Within DFT (PBE), chalcopyrite silver indium sulfide (I-42d) is found to have a formation energy from the elements of -0.43 eV per atom.
A S-for-N substitution (S_N) (next to 1 Al and 4 Sc) in ScAl2N3 (P-3m1) (1 in 18) was studied in HSE03, where its theoretical widest gap in the density of states around EF equals 2.405 eV and its theoretical gap between the highest occupied and lowest unoccupied levels equals 0.000 eV.
Within rigid-ion Morse (force field), the (010) surface of GeSiO4 (P21/c) (8.6 Å film) is found to have a surface energy of 1.89 J m⁻².
A P-for-S substitution (P_S) in ordered GaSe0.5S0.5 (P6_3mc) (under -1.5% of biaxial strain in the (0001) plane, 1 in 8) was studied in PBE+D4 (remark: doubtful: the moment doesn't fit the electron count, so bands are partly filled on this k-mesh), where its net spin magnetic moment per cell equals 0.556 Bohr magnetons and its largest local spin magnetic moment μ_spin equals 0.146 Bohr magnetons.